{"compound": "InGaZnO4 with an amorphous structure", "system": "O atom (neighbours Ga at 1.85 Å (which has 4 O), In at 2.05 Å (5 O), Zn at 2.09 Å (5 O); 2.68 Å from the defect) at an O vacancy (charge +2; the missing O was bonded to 1 In, 1 Ga and 1 Zn; nearest metals Ga at 2.3 Å, In at 2.5 Å, Zn at 2.7 Å, Ga at 2.7 Å and Ga at 3.2 Å)", "method": "r2SCAN meta-GGA", "remark": "such values missed their lab check; a learned potential made the glass", "oxygen-17 quadrupolar coupling C_Q [MHz]": 5.95, "asymmetry ηQ of the quadrupole coupling tensor": 0.41}
{"compound": "amorphous In-Ga-Zn oxide (In:Ga:Zn = 3:1:2)", "system": "O atom (bonded to 2 In and 1 Ga; 3.38 Å from the defect) at interstitial H (charge +1; as a hydroxyl; nearest metals In at 2.6 Å, In at 2.6 Å, In at 2.7 Å, In at 3.1 Å and In at 3.3 Å)", "method": "r2SCAN meta-GGA", "remark": "such values missed their lab check; a learned potential made the glass", "oxygen-17 quadrupolar coupling C_Q [MHz]": 5.37, "asymmetry ηQ of the quadrupole coupling tensor": 0.12}